Computed values

crystal, space group, functional, mean radius of the first coordination shell around the lanthanum site [Å]
La7O5F11, C2, DFT-PBEsol, 2.455
La2WO6, C2/m, DFT-PBEsol, 2.506
La4CoRh5Sn4, Pm, DFT-PBEsol, 3.128